First-principles data

Within r²SCAN+rVV10, one HF molecule in amorphous SiOₓ with x = 1.75 (modelled as Si40O70) (at one cell's lowest site, centred 2.53 Å from the nearest atom of the undisturbed glass, closest contact H to O 1.64 Å, at rest) (remark: the glass is a bond-switching model) is found to have a QTAIM charge of the molecule of -0.04 e, an intramolecular bond distance of 0.956 Å, a largest shift in position of a host atom of 0.09 Å and a strain energy of the glass network of 0.07 eV.
One N2 molecule in TiSi2O6 in non-crystalline form (at one cell's bottleneck, in a ring of 3 Ti, 4 Si and 7 O atoms, centred 2.21 Å from the nearest atom of the undisturbed glass, closest contact N to O 2.49 Å, at the transition state) was studied in r²SCAN+rVV10 (remark: a learned potential made the glass), where its QTAIM charge of the molecule equals -0.02 e, its intramolecular bond distance equals 1.112 Å, its largest shift in position of a host atom equals 0.35 Å and its strain energy of the glass network equals 0.48 eV.
Within r²SCAN+rVV10, one H2O molecule in LaAlO3 in non-crystalline form (at one cell's lowest site, centred 2.27 Å from the nearest atom of the undisturbed glass, closest contact H to O 1.53 Å, at rest) (remark: a learned potential made the glass; for the intact gas, which may also react with the glass) is found to have a QTAIM charge of the molecule of -0.07 e, a longest molecular bond length of 1.016 Å, a largest shift in position of a host atom of 0.41 Å and a strain energy of the glass network of 0.52 eV.
Within r²SCAN+rVV10, one H2O molecule in La2Si2O7 in non-crystalline form (at one cell's lowest site, centred 2.14 Å from the nearest atom of the undisturbed glass, closest contact H to O 1.52 Å, at rest) (remark: a learned potential made the glass; bonds of the glass change; for the intact gas, which may also react with the glass; a lower site may be missing) is found to have a QTAIM charge of the molecule of -0.03 e, a longest molecular bond length of 1.024 Å, a largest shift in position of a host atom of 0.55 Å and a strain energy of the glass network of 0.43 eV.
Within r²SCAN+rVV10, one triplet O2 molecule in GeO2 in non-crystalline form (at one cell's lowest site, centred 3.07 Å from the nearest atom of the undisturbed glass, closest contact O to O 2.93 Å, at rest) (remark: a learned potential made the glass; the search can miss sites where the gas takes an electron or reacts) is found to have a QTAIM charge of the molecule of -0.02 e, a fraction of the free-molecule spin retained on the molecule of 0.99, an intramolecular bond distance of 1.224 Å, a largest shift in position of a host atom of 0.05 Å and a strain energy of the glass network of 0.01 eV.